otherwise clean GaSb(110), reaction AsH2* + H* → AsH* + H2(g) (elimination from an adsorbed fragment; the group's H leaves with the other site's H) at two bonded surface atoms (Ga-AsH2 and Sb-H), 1.58 nm² cell
functional: rev-vdW-DF2//r²SCAN+rVV10
remark: not checked against measurements
reaction energy to separated products at the most favorable site found: 0.10 eV